Computed values

Calculations on one Pb atom on free-standing monolayer 1T-ZrS2 with one S vacancy in the upper face (where it lands from above, in a periodic sheet of 47 atoms) with HSE06+rVV10 on r2SCAN+rVV10 geometries (remark: the spin state depends on the k-mesh) yield a HOMO energy relative to the vacuum level on the atom's side of -5.06 eV and an energy of the lowest unoccupied state referenced to the atom-side vacuum level of -4.77 eV.
With r2SCAN+rVV10, we obtain for Nb single atom + V_S(top) in free-standing 1T-SnS2 monolayer (at the site where it settles coming from above, 47 atoms per repeat unit of the sheet) a HOMO energy relative to the vacuum level on the atom's side of -5.75 eV and an energy of the lowest unoccupied state referenced to the atom-side vacuum level of -5.09 eV.